[r²SCAN ΔSCF on HSE06 geometries] SiO2/Si(001), added S atom (bonded to 1 Si at 2.05 Å; 0.6 Å into the amorphous SiO2 from the interface) at a Si dangling bond (backed by three Si, a model of the Pb1 centre) with added S (charge -1; at the interface) in a stack (remark: atoms' shifts narrowly missed their lab check; one small model of the interface): S 2p3/2 peak position in binding energy (zero at the Si VBM, one-point experimental calibration) = 159.11 eV